DFT results

a-InGaZnO₄ (cooling rate 3 K/ps), In atom (bonded to 5 O; 2.65 Å from the defect) at interstitial H (charge -1; as a hydroxyl; nearest metals Zn at 2.4 Å, Ga at 2.5 Å, In at 2.6 Å, In at 2.7 Å and Zn at 3.0 Å) / r²SCAN (remark: such values missed their lab check, which had only other elements; a learned potential made the glass; it may ionize in a larger cell; metals trap two of the electrons, and in HSE06 such forms are almost never as stable as charge +1; includes a lasting rearrangement of the glass; the sign means little, as η is near 1) / ¹¹⁵In quadrupolar coupling constant C_Q: -209 MHz / quadrupolar asymmetry parameter ηQ: 0.97